AgCu$_{2}$Zn$_{4}$ (I4/mmm, No. 139), same cell size and shape as MgCu$_{2}$Zn$_{4}$ by vdW-DF2 => electronic DOS in a window of about ±0.2 eV centered on the Fermi energy 0.271 states/eV per atom
A15 V$_{3}$Ir (Pm$\bar{3}$n, No. 223), +3.6% equibiaxial strain in (111), other strain components zero by r²SCAN => electronic DOS in a window of about ±0.2 eV centered on the Fermi energy 0.549 states/eV per atom, ΔE vs. the undeformed cell 58.10 meV/atom, avg. in-plane stress (+ = tension) 17.67 GPa
MgAu$_{2}$Al (Cm, No. 8) by HSE06 => electronic DOS in a window of about ±0.2 eV centered on the Fermi energy 0.193 states/eV per atom, average v$_{F}$ 11.97 10⁵ m/s
PtAuZn (I4mm, No. 107) by LDA => electronic DOS in a window of about ±0.2 eV centered on the Fermi energy 0.271 states/eV per atom, average v$_{F}$ 9.996 10⁵ m/s
Hf$_{2}$RhGa (P4/mmm, No. 123) by HSE06 => electronic DOS in a window of about ±0.2 eV centered on the Fermi energy 0.646 states/eV per atom, average v$_{F}$ 4.791 10⁵ m/s
BaCuGa$_{2}$ (R$\bar{3}$m, No. 166) by PBEsol => electronic DOS in a window of about ±0.2 eV centered on the Fermi energy 0.737 states/eV per atom, average v$_{F}$ 4.620 10⁵ m/s, modulus of rigidity (Hill average) 27.86 GPa, Hill-averaged Young's modulus 71.01 GPa, elastic stiffness c11 109.2 GPa, elastic stiffness c12 37.46 GPa
Hf$_{2}$NiAg (Fm$\bar{3}$m, No. 225) by SCAN => electronic DOS in a window of about ±0.2 eV centered on the Fermi energy 1.052 states/eV per atom, average v$_{F}$ 3.623 10⁵ m/s
Pt$_{2}$Se$_{3}$Te (P3m1, No. 156), uniaxial strain ε = -1% along [1$\bar{1}$00] by optPBE-vdW => electronic DOS in a window of about ±0.2 eV centered on the Fermi energy 0.299 states/eV per atom, ΔE vs. the undeformed cell 0.722 meV/atom, uniaxial stress (tension positive) -0.991 GPa
Pt2Au (I4/mmm) by r²SCAN+rVV10 => electronic DOS in a window of about ±0.2 eV centered on the Fermi energy 1.196 states/eV per atom, average v$_{F}$ 3.738 10⁵ m/s
Cr$_{2}$Co (Fd$\bar{3}$m, No. 227), ε$_{biax}$ = -0.5% in the (111) plane by r²SCAN+rVV10 (remark: doubtful: the average over energy may be far from the value at the Fermi level itself, and can even change the other way) => electronic DOS in a window of about ±0.2 eV centered on the Fermi energy 0.916 states/eV per atom
CoCu7 (Fm-3m) by r²SCAN (remark: not the ground state) => electronic DOS in a window of about ±0.2 eV centered on the Fermi energy 0.334 states/eV per atom, electron spin polarization in an energy window around E$_{F}$ -10.91 %, largest on-site spin moment 1.879 μB
In$_{4}$N$_{3}$Sb (Pm, No. 6) by HSE06 => electronic DOS in a window of about ±0.2 eV centered on the Fermi energy 0.095 states/eV per atom
MoAu (Pmmn, No. 59), same cell size and shape as TaAu by rMS-RPBEl => electronic DOS in a window of about ±0.2 eV centered on the Fermi energy 0.762 states/eV per atom
NbAuLi (Cmme) by r²SCAN => electronic DOS in a window of about ±0.2 eV centered on the Fermi energy 0.440 states/eV per atom
TaNb$_{2}$Mo$_{3}$ (Cmmm, No. 65) by LDA => electronic DOS in a window of about ±0.2 eV centered on the Fermi energy 0.662 states/eV per atom
Al2MoVN4 (P3m1) by LAK => electronic DOS in a window of about ±0.2 eV centered on the Fermi energy 0.281 states/eV per atom